Computed values

According to r²SCAN+rVV10, perovskite SrTiO3 ((110) film at +1% biaxial strain, space group Cc, pseudocubic axes a ≤ b) (remark: this method missed its lab check; the cell is polar, so this may be a frozen ferroelectric's response; its symmetry isn't settled; r2SCAN+rVV10 missed a lab check of how strain shifts anatase's soft mode; omits the quantum motion that keeps real SrTiO3 non-polar) has a soft TO mode frequency for E ∥ a of 40 cm-1, a frequency of the soft mode polarized along b of 40 cm-1, a soft-mode frequency along the c axis of 27 cm-1, a soft-mode fraction of the ionic dielectric constant along a of 0.57, a soft-mode fraction of the ionic dielectric tensor component ε_ion,bb of 0.57 and a relative contribution of the soft mode to the lattice dielectric constant along c of 0.21. At the r2SCAN meta-GGA level, Nb at the Σ7 symmetric tilt grain boundary with [0001] tilt axis and (213̄0) boundary plane in hcp Ru (Ru substitutional site, 2.7 Å off the boundary plane, 1 solute/0.61 nm²) (remark: this method missed its lab check) shows a segregation energy ΔE_seg from a bulk Ru substitutional site (negative if bound) of -0.64 eV.